{"compound": "low-density a-InGaZnO4 (ρ = 5.24 g/cm³)", "system": "Ga atom (neighbours O at 1.83, 1.84 and 1.87 Å; H at 1.65 Å; nearest metal Zn at 3.10 Å; 1.65 Å from the defect) at an O vacancy holding one H (charge +1; as H on metal; the missing O was bonded to 1 Ga and 2 Zn; nearest metals Ga at 1.9 Å, Zn at 2.1 Å, Zn at 2.2 Å, Zn at 3.0 Å and Ga at 3.0 Å)", "method": "DFT-r2SCAN", "remark": "such values missed their lab check; a learned potential made the glass; includes a lasting rearrangement of the glass", "NQCC C_Q for Ga-71 [MHz]": -14.4, "quadrupolar asymmetry parameter η_Q": 0.46}